[HSE06 on r2SCAN geometries] amorphous oxide of Ga and Zn in the atomic ratio 5:1, Ga atom (bonded to 4 O; 2.15 Å from the defect) at an O vacancy (charge 0; the missing O was bonded to 3 Ga; nearest metals Ga at 1.5 Å, Ga at 1.6 Å, Ga at 2.1 Å, Ga at 3.6 Å and Ga at 3.7 Å) (remark: such values missed their lab check; a learned potential made the glass): ⁷¹Ga quadrupole coupling C_Q (eQV_zz/h) = 40.3 MHz